{"compound": "non-crystalline InGaZnO4 formed by cooling at 3 kelvin per picosecond", "system": "In atom (neighbours O at 2.03, 2.09, 2.20, 2.24 and 2.34 Å; nearest metal Zn at 2.88 Å; 2.65 Å from the defect) at interstitial H (charge +1; as a hydroxyl; nearest metals Zn at 2.5 Å, Zn at 2.6 Å, In at 2.7 Å, Zn at 2.9 Å and Zn at 3.0 Å)", "method": "r2SCAN ΔSCF", "remark": "not checked against measurements; a learned potential made the glass; without the cell's charged background, about 0.2 eV higher per unit of positive charge", "In 3d binding energy relative to the average for indium in the defect-free film [eV]": 0.62}
{"compound": "clean (0001) facet of Ru", "system": "bis(ethylcyclopentadienyl)ruthenium adsorbed on a full inhibitor layer of benzenethiol (bound by PhSH → C6H5* + S* + ½ H2; 1.9 per nm²), less one molecule per cell,, 1.57 nm² supercell", "method": "rev-vdW-DF2//r2SCAN+rVV10", "remark": "not checked against measurements; the inhibitors move aside, over an unknown barrier", "molecular E_ads, negative for exothermic adsorption [eV]": -1.32}
{"compound": "amorphous SiO2 with 4.1 OH per nm², carrying the product of O-H* + Ru(EtCp)(dmpd) → O-Ru(EtCp)* + Hdmpd", "system": "reaction Ru(EtCp)* + H2 → RuH* + EtCpH, supercell area 1.45 nm², p_gas = 10 Pa", "method": "transition-state theory on rev-vdW-DF2//r2SCAN+rVV10", "remark": "not checked against measurements; a structure isn't fully relaxed; one patch of a glass that a learned potential made; the precursor's own reaction is doubtful; the product can fall back, so it assumes a further step that takes 1 s; the reference surface isn't in its lowest form; the reference surface relaxed to a lower form; the saddle may be that of another motion; the slab has a lower form; with estimated vibrations", "log₁₀ of the net reaction rate per surface site (s⁻¹) at 150 °C, side reactions ignored": -12.1, "log₁₀ of the net reaction rate per surface site (s⁻¹) at 250 °C, side reactions ignored": -12.0, "log₁₀ of the net reaction rate per surface site (s⁻¹) at 350 °C, side reactions ignored": -12.0, "log₁₀ of the net reaction rate per surface site (s⁻¹) at 450 °C, side reactions ignored": -11.9}
{"compound": "HfO2 (amorphous, 6.7 surface OH per nm²)", "system": "C atom (bonded to 3 H and N; one of 2 alike) of intact adsorbed HNMe2, adsorbed at a surface density of 0.84 × 10¹⁴ per cm²", "method": "r2SCAN+rVV10", "remark": "one small patch, and a learned potential made the glass", "d_min(C–H) [Å]": 1.09, "longest C–H bond length [Å]": 1.10, "internuclear distance of the carbon-nitrogen bond [Å]": 1.47, "Δz above the uppermost heavy atom of the adsorbate-free surface [Å]": -0.2}